Calculated properties

Calculations on an Al atom (bonded to 5 O at 1.79 to 2.01 Å and 1 Cl at 2.49 Å; bonded to the added Cl; 3.5 Å into the amorphous Al2O3 from the electrode's outer plane) at interstitial Cl (2.2 Å into the amorphous Al2O3 from the electrode's outer plane) in a stack of amorphous Al2O3 sandwiched between Mo(110) electrodes with 6.2 additional O atoms/nm² with PBEsol ΔSCF on r2SCAN geometries (remark: atoms' shifts narrowly missed their lab check; one small model of the interface; the stack has a lower, rebuilt form; includes a wider rearrangement of the stack; the oxide's binding energies are probably too high) yield a core-level Al 2p binding energy (from the Fermi level, calibrated to one measured line) of 75.31 eV.

With r2SCAN ΔSCF, we obtain for an added Al atom (bonded to 1 O at 1.83 Å and 4 N at 2.06 to 2.17 Å; in the electrode's outer plane) at Al on Ti's site (in the electrode's outer plane) in a stack of (010)-oriented monoclinic HfO2 between two (001)-oriented TiN electrodes with O added at an areal density of 7.5 nm⁻² (remark: atoms' shifts narrowly missed their lab check; one small model of the interface; the oxide's binding energies are probably too high) a core-level Al 2p binding energy (from the Fermi level, calibrated to one measured line) of 74.52 eV.

With r2SCAN ΔSCF, we obtain for an added Al atom (bonded to 4 O at 1.74 to 1.81 Å; 2.9 Å into the amorphous HfO2 from the electrode's outer plane) at Al on Hf's site (2.9 Å into the amorphous HfO2 from the electrode's outer plane) in a stack of Ti3AlC(001)/a-HfO2/Ti3AlC(001) stack (remark: atoms' shifts narrowly missed their lab check; one small model of the interface; includes a wider rearrangement of the stack; the stack's own moments are left out) a core-level Al 2p binding energy (from the Fermi level, calibrated to one measured line) of 75.62 eV.